Computed values

hydroxylated rutile SnO₂(110) with 4.7 on-top OH and 4.7 bridging OH per square nanometre, reaction O-H* + O-Sn(OH)3* → (O)2Sn(OH)2* + H2O (condensation; following O-H* + SnCl4 → O-SnCl3* + HCl and then O-SnCl3* + H2O → O-SnCl2(OH)* + HCl and then O-SnCl2(OH)* + H2O → O-SnCl(OH)2* + HCl and then O-SnCl(OH)2* + H2O → O-Sn(OH)3* + HCl; the grafted Sn is bonded to one O and one OH of the surface), surface cell area 1.29 nm²; HSE06-D3(BJ)//r2SCAN+rVV10 (remark: not checked against measurements; sensitive to the slab's thickness); activation energy barrier (E_a): 0.12 eV; overall energy barrier including desorption (largest rise from any state to a later one): 1.26 eV